DFT results

We ran r²SCAN on BeMoO4 (beryllium molybdate) (space group I-4) and found that its STH binding energy is 0.48 eV and its ε_STH − ε_VBM is 1.06 eV.

We ran r²SCAN+rVV10 on B2O3 (boric oxide) (space group P6_3/m) and found that its STH binding energy is 0.85 eV and its ε_STH − ε_VBM is 2.27 eV.

When BaY2O4 (barium yttrium oxide) (space group Pnma) is calculated with r²SCAN, the STH binding energy is 0.45 eV and the ε_STH − ε_VBM is 1.37 eV.

When ThB2O5 (space group P2_1/c) is calculated with r²SCAN, the STH binding energy is 0.60 eV and the ε_STH − ε_VBM is 2.04 eV.

When thortveitite-type indium pyrosilicate is calculated with r²SCAN, the STH binding energy is 0.91 eV and the ε_STH − ε_VBM is 2.25 eV.

We ran r²SCAN on TiLaClF6 (space group Pnma) and found that its STH binding energy is 1.26 eV and its ε_STH − ε_VBM is 3.01 eV.

We ran r²SCAN on hexagonal GaErO3 and found that its STH binding energy is 0.97 eV and its ε_STH − ε_VBM is 2.38 eV.

When La2W2O9 (space group Pbcn) is calculated with r²SCAN, the STH binding energy is 0.69 eV and the ε_STH − ε_VBM is 1.94 eV.